Computed values

compound  space group  case  functional  remark  result
WO2Cl2(ads) → WO2Cl(ads) + Cl(ads) on WSi2(112) (tetragonal, Si termination, O precoverage 12.1 nm⁻²)  -  1.24 nm² cell  harmonic transition-state theory on RPBE//rev-vdW-DF2  the surface itself rearranges; the layer rearranges into a higher form than its reference, and a lower one may exist; an adsorbed state may be short-lived; it may split as it lands; the saddle has no imaginary mode on a rigid slab; may include a further rebuilding of the surface; may be too fast, as any rise to the separated fragments isn't counted; the reactant is unbound in this method, so this means little  log10 of the forward rate coefficient in s⁻¹ at 200 °C -1.7; log10 of the forward rate coefficient in s⁻¹ at 300 °C 0.8; log10 of the forward rate coefficient in s⁻¹ at 400 °C 2.4
amorphous In-Ga-Zn-O (In:Ga:Zn = 4:1:1)  -  Zn atom (neighbours O at 1.91, 2.02, 2.16 and 2.16 Å; H at 1.73 Å; nearest metal In at 2.98 Å; 1.73 Å from the defect) at an O vacancy with one H 3.6 Å away (charge -1; as H on metal; the missing O was bonded to 2 In, 1 Ga and 1 Zn; the metals nearest to the vacant site are Zn at 1.8 Å, In at 1.8 Å, Zn at 2.5 Å, In at 2.7 Å and In at 3.5 Å)  DFT-r2SCAN  such values missed their lab check; a learned potential made the glass; it may ionize in a larger cell; metals trap two of the electrons, and in HSE06 such forms are almost never as stable as charge +1; the sign means little, as η is near 1  C_Q(⁶⁷Zn) 19.1 MHz; quadrupole asymmetry parameter η 0.89
α-cristobalite SiO2(101) with 4.9 single silanols per nm²  -  band of the Si-O stretch of OH bonded to Hf and Si (one mode per cell) at the reacting site before the step O-HfCl3* + tBuOH → O-HfCl2(OtBu)* + HCl (earlier: HfCl4 binds at O-H and loses Cl as HCl), 1.6 nm² cell  DFT-PBEsol  not checked against measurements; less sure, as it couples to atoms that were held  infrared intensity per cell for polarization perpendicular to the surface 40 km/mol
GaN(10-10) carrying 4.1 × 10¹⁴ HF cm⁻² on a termination of one OH per top Ga and one H per top N  -  removal of one surface atom as NH3(g), 0.99 nm² cell  rev-vdW-DF2//r2SCAN+rVV10  not checked against measurements; a rebuilt layer, which a real surface needn't reach; an upper bound  lowest-energy removal cost among the sites examined, any ligands taken off the surface 0.64 eV
β-Si3N4(0001) surface with 6.0 NH2 groups and 6.0 NH groups per nm²  -  etch step (*N)2SnF2 + HF(g) → (*N)SnF3···*NH (HF adding across the Sn-N back bond; once the site has reacted with 1 HF; Sn in place of the reacting Si atom; the site also has a dative bond to *NH2), 1.50 nm² cell  HSE06-D3(BJ)//r2SCAN+rVV10  r2SCAN+rVV10 missed its lab check on barriers  activation barrier relative to the adsorbed reactants 0.50 eV; relative TS energy (separated reactants = 0) -0.25 eV; E_a (reverse) 0.46 eV
ligand-exchange pathway from BBr3 + SiH2Cl2 to BHBr2 + SiHBrCl2 in the gas phase  -  -  transition-state theory with Eckart tunneling on CCSD(T)//ωB97X-D3(BJ)  not checked against measurements; its basis overbinds saddles with such heavy atoms, so the barrier is probably too low  log10(k_∞/cm³ molecule⁻¹ s⁻¹) at 100 °C -27.2; log10(k_∞/cm³ molecule⁻¹ s⁻¹) at 200 °C -24.6; log10(k_∞/cm³ molecule⁻¹ s⁻¹) at 300 °C -22.9; log10(k_∞/cm³ molecule⁻¹ s⁻¹) at 400 °C -21.7
Zr on S's site in free-standing monolayer 2H-WS2  -  -  DFT-HSE06  such sites, shapes and spins missed their lab check  total spin magnetisation (q = -1) 1 μ_B; d(Zr–W) to the nearest neighbour at q = -1 2.70 Å; Bader charge on Zr (q = -1) 1.29 e
alpha-aluminum oxide  -  vanadium interstitial migration, path: the lowest for long-range travel along one line, charge +2  DFT-r2SCAN  not checked against measurements  migration energy ΔE_m 3.45 eV; ΔV_m (> 0 if the migration barrier rises under compression) 7.3 Å3
Rh(MeCp)(chd) adsorbed on Rh(211) precovered with 1.7 (MeCp) per nm²  -  1.78 nm² cell, chd: 1,3-cyclohexadiene  rev-vdW-DF2  this method missed its lab check on clean surfaces; an adsorbed state may be short-lived; an adsorbate's ring lies on the surface, and has nearly left its metal; the layer has a lower arrangement that the search missed  change in adsorption energy relative to the clean surface (positive = weaker binding) 0.54 eV
Zn2SnO4 (P4122) with 25% of the Sn sites occupied by Sb (3.1×10²¹ cm⁻³)  -  periodic array of neutral dopants, at the undoped r2SCAN lattice, no spin-orbit coupling  DFT-r2SCAN  the same calculation in HSE06 missed its lab check  c-axis optical effective mass of the undoped host at the same electron density in the rigid-band approximation 0.580 m_0; in-plane (⊥ c) electron optical mass for the rigid-band host at equal carrier concentration 0.596 m_0
wet-etch step in which HF in water breaks the Zr-O bond of the ZrO2 cluster model Zr(OH)3-OZr(OH)3  -  4 further explicit waters, etchant at 1 mol/L, a path on which the metal first binds the new group  r2SCAN-D4/SMD//B3LYP-D4  this method missed its lab check; includes the metal's uptake of water; the metal may hold too few waters; forms with a further bridge, which can be much lower, were left out  reactant-complex free energy at 25 °C, referenced to the free reactants -86.4 kJ mol⁻¹; Gibbs free energy change at 25 °C from the separated reactants to transition state 1 (Zr-F bond-forming step) -63.1 kJ mol⁻¹; Gibbs free energy of the first intermediate (bond intact, new non-water ligand on the metal) relative to the separated reactants at 25 °C -122.0 kJ mol⁻¹; ΔG(separated reactants → TS2) at 25 °C with 2 H transfers in TS2 -101.1 kJ mol⁻¹; Gibbs energy of the 2nd intermediate with respect to the infinitely separated reactants at 25 °C (bond retained, new group other than water coordinated to the metal) -129.6 kJ mol⁻¹; TS3 Gibbs energy vs. free reactants (2 H transfers, 25 °C) -87.4 kJ mol⁻¹
amorphous Ga2O3 network  -  reaction Ga-O + H2 → Ga-H + H-O of one molecule with one Ga-O bond, lowest found in a search over such bonds  r2SCAN on r2SCAN+rVV10 geometries  barely checked against measurements; a learned potential made the glass; probably about 0.2 eV too low, to judge by coupled cluster on molecules; the search is unsure in glasses with a metal; reducing the cations instead may be far more favourable; includes a lasting rearrangement of the glass  energy of the activated complex relative to the free gas and the bare glass 0.51 eV
SiH2Cl2* → SiHCl2* + H* on Br-precovered, Si-terminated Mo3Si(110) (7.4 Br/nm²)  -  1.35 nm² cell  harmonic transition-state theory on rev-vdW-DF2  this method missed its lab check on clean surfaces' barriers; the saddle has no imaginary mode on a rigid slab; the layer rearranges into a higher form than its reference, and a lower one may exist  log10 of the forward rate coefficient in s⁻¹ at 200 °C 0.6; log10 of the forward rate coefficient in s⁻¹ at 300 °C 2.4; log10 of the forward rate coefficient in s⁻¹ at 400 °C 3.8; log10 of the reactive sticking probability at 300 °C, assuming no blocking by the layer -11.2
(2×1)-reconstructed Ge(100) surface with one Ge–OH and one Ge–H per dimer, all Ge–OH on the same side of the row  -  Cl atom (bonded to Ge of the surface; accepting an H bond from O) of reacted HCl (split into Cl (on Ge) and H2O (with OH from the slab, with no bond to the surface)), coverage 0.78 per nm²  HSE06 ΔSCF on r2SCAN+rVV10 geometries  other products may be lower  Cl 2p3/2 BE (vs. E_vac of the adsorbate-free surface, one-point calibration to experiment) 203.56 eV
zinc-blende GaP  F-43m  Pt on Ga's site, charge +1, spin 1, about Cs symmetry, nucleus: P with 4 Ga at 2.36 to 2.37 Å, 5.93 Å from the atom with the most spin, mean of 3 alike  r2SCAN on HSE06 geometries  the ground state is unsure  local spin population from Voronoi analysis 0.027 electrons
amorphous In-Ga-Zn oxide (In:Ga:Zn = 2:1:1)  -  Zn atom (bonded to 4 O; 3.11 Å from the defect) at an O vacancy holding one H (charge -1; as H on metal; the missing O was bonded to 3 In and 1 Zn; nearest metals In at 1.8 Å, In at 2.1 Å, Zn at 2.2 Å, In at 2.3 Å and Ga at 3.2 Å)  LAK on r2SCAN geometries  such values missed their lab check; a learned potential made the glass; it may ionize in a larger cell; metals trap two of the electrons, and in HSE06 such forms are almost never as stable as charge +1  C_Q(⁶⁷Zn) -13.5 MHz